Crystal; System; Theory; Remark; Result
loss of one Cl atom from adsorbed SiH3Cl to the Mo(111) surface, leaving SiH3* and Cl*; -; optB88-vdW//rev-vdW-DF2; "the same calculation in rev-vdW-DF2 missed its lab check; it probably has a faster way to split"; "activation barrier from the adsorbed reactant 0.07 eV; energy of the transition state relative to the gas-phase reactant -1.78 eV"
the reaction CH3CH(CH3)NC(CH3)NC(CH2)CH3* → CH3CH(CH3)NC(CH3)N* + CH3CCH2* on Al-terminated θ-CuAl2(001); -; RPBE//rev-vdW-DF2; -; activation barrier from the adsorbed reactant 0.75 eV
the reaction Al(CH3)3* → Al(CH3)2* + CH3* on Al-terminated RuAl(100) precovered with 2.8 CH3 per nm²; 1.07 nm² cell; rev-vdW-DF2; this method missed its lab check on clean surfaces' barriers; "activation barrier from the adsorbed reactant 0.99 eV; energy of the transition state relative to the gas-phase reactant -0.60 eV; energy of the transition state less that on the clean surface, both relative to the gas -0.06 eV"
the reaction CHCC* → CCC* + H* on Si-terminated ZrSi2(021) (axes c < a < b); -; rev-vdW-DF2; this method missed its lab check; activation barrier from the adsorbed reactant 1.41 eV
reaction Al(dmap)I* → Al(dmap)* + I* on Al/Ni-terminated NiAl(110); dmap: 1-dimethylamino-2-propoxide; optB88-vdW//rev-vdW-DF2; "the same calculation in rev-vdW-DF2 missed its lab check; the top lies below the separated reactants or products"; activation barrier from the adsorbed reactant 0.41 eV
loss of one H atom from adsorbed CNH2 to the Ni(111) surface, leaving CNH* and H*; -; rev-vdW-DF2; this method missed its lab check; activation barrier from the adsorbed reactant 1.35 eV
CH3C(CH)CH2* → CH3C(CH)CH* + H* on the N-terminated ε-TaN(10-11) surface; -; RPBE//rev-vdW-DF2; -; activation barrier from the adsorbed reactant 0.48 eV
the reaction Ru(C2H5)Cp(CO)* → RuCp(CO)* + C2H5* on Ru(10-15); -; r2SCAN+rVV10//rev-vdW-DF2; "the same calculation in rev-vdW-DF2 missed its lab check; the barrier may be far too high, as the path may not begin at the reactant's lowest pose"; activation barrier from the adsorbed reactant 0.75 eV
reaction Ti(CH3CH(CH3)O)2(NH2)* → Ti(CH3CH(CH3)O)2(NH)* + H* on N/Ti-terminated TiN(100); -; rev-vdW-DF2; this method missed its lab check; activation barrier from the adsorbed reactant 0.90 eV
elementary step CH3C(CH)CH2* + * → CH3C(CH)CH* + H* on Mo3Si(110) with Si termination; -; r2SCAN+rVV10//rev-vdW-DF2; the same calculation in rev-vdW-DF2 missed its lab check; activation barrier from the adsorbed reactant 0.63 eV
loss of one H atom from adsorbed CH3CH(CH3)NC(CH3)O to the Cu(111) surface, leaving CH3C(CH3)NC(CH3)O* and H*; -; rev-vdW-DF2; this method missed its lab check; activation barrier from the adsorbed reactant 1.30 eV
the reaction Ni(CH2CCH2)(Cp)* → Ni(Cp)* + CH2CCH2* on Ni-terminated δ-Ni2Si(100) (axes b < a < c); -; optB88-vdW//rev-vdW-DF2; the same calculation in rev-vdW-DF2 missed its lab check; activation barrier from the adsorbed reactant 0.36 eV
cleavage of adsorbed SiF2I2 into adsorbed SiF2I and one I adatom on the Si-terminated (021) face of TiSi2 in the C49 structure (lattice constants ordered a < c < b); -; RPBE//rev-vdW-DF2; the reactant is unbound in this method, so this means little; activation barrier from the adsorbed reactant 0.41 eV
the reaction PF3* → PF2* + F* on Si-terminated tetragonal MoSi2(112); -; rev-vdW-DF2; this method missed its lab check; "activation barrier from the adsorbed reactant 0.04 eV; energy of the transition state relative to the gas-phase reactant -0.35 eV"
elementary step CH3CCH* + * → CH3CC* + H* on Al3Ta(110) with Al termination; -; RPBE//rev-vdW-DF2; -; "activation barrier from the adsorbed reactant 1.30 eV; energy of the transition state relative to the gas-phase reactant 0.36 eV"
loss of one H atom from adsorbed CH3C(O)CC(CH3)O to the Ir(211) surface, leaving CH3C(O)CC(CH2)O* and H*; -; RPBE//rev-vdW-DF2; the barrier may be too low, as DFT didn't follow the whole path; activation barrier from the adsorbed reactant 1.15 eV
the reaction Ti(CH3CH(CH2)CH3)CpCl2* → Ti(CH3C(CH2)CH3)CpCl2* + H* on Al-terminated Al3Ti(110); -; r2SCAN+rVV10//rev-vdW-DF2; "the same calculation in rev-vdW-DF2 missed its lab check; the barrier may be too low, as DFT didn't follow the whole path"; activation barrier from the adsorbed reactant 0.74 eV
Mo(NH2)(OH)* → MoO(NH2)* + H* on the Mo/N-terminated β-Mo2N(001) surface; -; RPBE//rev-vdW-DF2; the program warned about an electronic state; activation barrier from the adsorbed reactant 0.88 eV
loss of one H atom from adsorbed CH2CHCHCH to the Rh(111) surface, leaving CH2CHCHC* and H*; -; RPBE//rev-vdW-DF2; -; activation barrier from the adsorbed reactant 0.43 eV
surface reaction HCHO* → CH2* + O* on the Si-terminated PtSi(011) surface (axes b < a < c); -; r2SCAN+rVV10//rev-vdW-DF2; the same calculation in rev-vdW-DF2 missed its lab check; "activation barrier from the adsorbed reactant 1.08 eV; energy of the transition state relative to the gas-phase reactant -1.27 eV"
surface dissociation step CH3C(CH2)N* + * → CH2C(CH2)N* + H* on Ni/Si-terminated NiSi(111); -; RPBE//rev-vdW-DF2; -; activation barrier from the adsorbed reactant 1.15 eV
reaction Ru(Cp)* → Ru(cyclo[CCHCHCHCH])* + H* on Ru/Si-terminated CsCl-type RuSi(110); -; r2SCAN+rVV10//rev-vdW-DF2; the same calculation in rev-vdW-DF2 missed its lab check; activation barrier from the adsorbed reactant 1.54 eV
the reaction cyclo[CCCHCHCH]* → cyclo[CCCCHCH]* + H* on Al/Ir-terminated IrAl(110); -; RPBE//rev-vdW-DF2; -; activation barrier from the adsorbed reactant 1.93 eV
surface reaction CHNH2* → CHNH* + H* on the Si-terminated IrSi(011) surface (axes b < a < c); -; optB88-vdW//rev-vdW-DF2; the same calculation in rev-vdW-DF2 missed its lab check; activation barrier from the adsorbed reactant 0.93 eV
reaction AlH* → Al* + H* on Al-terminated γ-TiAl(110); -; optB88-vdW//rev-vdW-DF2; the same calculation in rev-vdW-DF2 missed its lab check; activation barrier from the adsorbed reactant 1.01 eV
the reaction chd* → cyclo[CH2CHCHCHCHCH]* + H* on Co(0001); chd: 1,3-cyclohexadiene; rev-vdW-DF2; this method missed its lab check; "activation barrier from the adsorbed reactant 0.12 eV; energy of the transition state relative to the gas-phase reactant -1.64 eV"
N(CH3)2 loss from surface-bound Al(N(CH3)2), with both fragments remaining adsorbed, on Al/Rh-terminated RhAl(110); -; r2SCAN+rVV10//rev-vdW-DF2; the same calculation in rev-vdW-DF2 missed its lab check; activation barrier from the adsorbed reactant 1.26 eV
surface dissociation step SiCl3F* + * → SiCl3* + F* on Co/Si-terminated CoSi(100); -; rev-vdW-DF2; "this method missed its lab check; DFT didn't follow the whole path"; "activation barrier from the adsorbed reactant 0.36 eV; energy of the transition state relative to the gas-phase reactant -0.23 eV"
the reaction PF* → F* + P* on Al/Co-terminated CoAl(110); -; optB88-vdW//rev-vdW-DF2; "the same calculation in rev-vdW-DF2 missed its lab check; the saddle is mainly another motion than the bond's breaking"; activation barrier from the adsorbed reactant 0.12 eV